DFT results

Na4BaSrO4 (space group P-3m1), element: O by r2SCAN, initial state alone → mean initial-state E_B(O 1s) 525.59 eV, initial-state ΔE_B of O 1s (max − min over sites) 0.01 eV